Calculations on hexagonal CoReAs₂ in P6₃/mmc with LDA yield a computed energy band gap of 0.00 eV.